Calculated properties

## I in place of one Si atom 3.8 Å below the Co/Si-terminated CoSi2(110) surface
rev-vdW-DF2 results
remark: this method missed its lab check on pure metals
substitution energy ΔE_sub (I source: HI gas minus 0.5 H₂, Si sink: solid Si): 3.37 eV

## fluorinated β-Ga2O3(010), with 2.9 terminal F and 8.7 bridging F per nm², surface Ga atom (bonded to 2 F and 3 O; 1.6 Å below the surface's top heavy atom; one of 4 alike)
PBEsol ΔSCF on r2SCAN+rVV10 geometries results
remark: its lab check passed, but had no case like this; the surface is metastable, as it has a lower form
Ga 2p3/2 core-level shift with respect to the substrate line: 0.06 eV

## polar orthorhombic (Pca21) ZrO2 with Fe on 18.8% of the cation sites and compensating vacancies on 4.69% of the O sites, stress-free, one quasi-random Zr26Fe6O61 cell
DFT-LDA results
remark: not checked against measurements
unit-cell edge length a: 5.180 Å
b: 4.981 Å
c: 5.017 Å

## dissociation of adsorbed SiCl₂N(CH₃)₂ into SiClN(CH₃)₂* and Cl* on Si-terminated NiSi₂(111)
harmonic transition-state theory on r2SCAN+rVV10//rev-vdW-DF2 results
remark: the same calculation in rev-vdW-DF2 missed its lab check on barriers
200 °C forward rate constant, log10(k/s⁻¹): 5.3
300 °C forward rate constant, log10(k/s⁻¹): 6.3
400 °C forward rate constant, log10(k/s⁻¹): 7.1
log10(k_rev/s⁻¹) at 300 °C, per site at unit coverages: 3.9

## bare (110) face of RuAl, Cl atom (bonded to Hf, and to Ru of the surface; one of 4 alike) of intact adsorbed HfCl4, areal coverage of 1.00 per square nanometer
PBEsol ΔSCF on r2SCAN+rVV10 geometries results
remark: its lab check passed, but had no case like this; at best metastable, as a reacted form is lower
chlorine 2p3/2 electron binding energy below the Fermi level after calibration against a single experimental peak: 198.78 eV

## Al6/4H-SiC(0001):H (one H on each top-layer Si), lowest-energy isomer identified, without surface reaction
rev-vdW-DF2 results
remark: the same calculation in r2SCAN+rVV10 missed its lab check; a larger cell may hold a lower, longer shape
binding energy per atom relative to isolated adatoms (positive = bound): 1.61 eV
energy per atom relative to the bulk metal: 1.34 eV
average binding energy per atom of the supported cluster, free-atom reference (positive = bound): 2.01 eV
reaction energy for dissociation into adsorbed fragments of 4 and 2 atoms: 3.24 eV
reaction energy for dissociation into adsorbed fragments of 3 and 3 atoms: 3.83 eV

## bare Mo(110), reaction Mo(CO)6 → Mo(CO)5* + CO* at a full inhibitor layer of trimethoxy(propyl)silane (bound by Si(nPr)(OMe)3 → SiC5H13O2* + CH2O* + ½ H2; 2.0 per nm²), less one molecule per cell,, 1.54 nm² cell, gas at 10 Pa
transition-state theory on rev-vdW-DF2//r2SCAN+rVV10 results
remark: not checked against measurements; from a constrained structure, not a true saddle; the inhibitors move aside, over an unknown barrier; with estimated vibrations
log10 of the forward rate constant from the adsorbed state (s⁻¹) at 250 °C: 12.6
decadic logarithm of the reverse reaction rate constant, k in s⁻¹, at 250 °C: 8.3
lg of the reactive collision probability at the surface at 250 °C: 0.0

## transformation of Ti(OH)₃(NHTi(OH)₃) into Ti(OH)₃(OP(O)(OH)₂) by aqueous H₃PO₄ with release of Ti(OH)₃(NH₂), undissociated solutes at 1 mol L⁻¹ in pure water, no explicit solvent molecules
PBE0-D3(BJ)/SMD//B3LYP-D4 results
remark: checked against only a few measurements
free energy of reaction ΔG_r (T = 25 °C): -86.1 kJ/mol

## vacuum-separated HfO₂ (001) slab containing 6 cation planes and constructed from the non-centrosymmetric orthorhombic structure (space group Pca2_1), polar axis [001], 1×2 slab with 2 OH⁻ added to the positively poled face and 2 H⁺ to the negatively poled face, 2 Hf replaced by Al and 1 O removed per 52 Å² cell, Al in the outermost cation layer of the negatively poled face
r2SCAN+rVV10 results
remark: not checked against measurements
site-averaged aluminum effective coordination number: 4.45
avg. bond length (Al): 1.819 Å
⟨q_Bader⟩ of Al: 2.49 e
minimum distance between aluminum atoms: 4.50 Å
distance from the O vacancy to the nearest Al atom: 2.91 Å
average change in bond vectors far from the dopants: 0.01 Å

## perovskite modification of SrTiO₃, (110) film at +1% biaxial strain, space group Cc, pseudocubic axes a ≤ b, single domain at 0 K and fixed strain
r2SCAN+rVV10 with PBEsol's Born charges and ε∞ results
remark: this method missed its lab check; a very soft mode makes the permittivity uncertain normal to the film; the cell is polar, so this may be a frozen ferroelectric's response; its symmetry isn't settled; omits the quantum motion that keeps real SrTiO3 non-polar
minimum eigenvalue of the total (electronic + ionic) dielectric tensor: 83.7
middle principal value of the diagonalised static permittivity tensor: 550
largest principal zero-frequency dielectric constant: 1340

## sulfur solute at the Σ11[1-10](113) symmetrical tilt grain boundary in face-centered cubic iridium, solute on the roomiest Ir site, 0.86 nm² of boundary per solute atom
r2SCAN meta-GGA results
remark: this method missed its lab check
solute binding energy relative to a substitutional site in bulk Ir, negative if bound: -0.48 eV

## silicon (100) surface in the 2×1 reconstruction with one chlorine atom bonded to each dimer atom, reacted HfBr4 (split into Br3ClHf (with Cl from the slab, with no bond to the surface) and Br (on Si)), areal coverage of 0.85 per square nanometer
r2SCAN on r2SCAN+rVV10 geometries results
remark: other products may be lower
ΔVL on adsorption with respect to the adsorbate-free substrate: 0.04 eV